First-principles data

We ran PBEsol on indium incorporated on the tin sublattice (site 2 of 4) in ordered Sn₀.₅Ge₀.₀₆₂₅Si₀.₄₃₇₅ (space group P4̄) (on 1 of 16 sublattice sites) and found that its substitution energy E_sub is 0.3 eV.
When the (100) surface of IrPd2Zn5 (space group I4/mmm) (5.8 Å film) is calculated with HSE06, the calculated Eg is 0.0 eV.
When neutral antisite silver on the sulfur sublattice in HfAg₃NaS₄ (space group P4̄3m) (simulation box of 36 atoms) is calculated with HSE06, the calculated widest band gap in the vicinity of the Fermi level is 2.172 eV, the calculated energy gap between occupied and unoccupied states is 0.000 eV, the total magnetization of the cell is 1 Bohr magnetons and the largest on-site spin moment is 0.151 Bohr magnetons.
We ran LDA on SnGaZnSb₃ (space group Imm2) (remark: doubtful: it includes the strain energy of another functional's geometry) and found that its E_form is 0.0 eV atom⁻¹.